Simulation summary

compound & space group & system & method & remark & result \\
\hline
monoclinic MnFe2 intermetallic & C2/m & uniaxial [100] strain of -1.5% & MACE-MPA-0 (machine-learned potential) & doubtful & energy relative to the unstrained cell 1.532 meV/atom; uniaxial stress, positive in tension -3.075 GPa \\
monoclinic C1 Ge1 Si1 Sn1 & Cm & - & DFT-PBEsol & - & density of states within about 0.4 eV of the Fermi level 0.187 states/eV per atom \\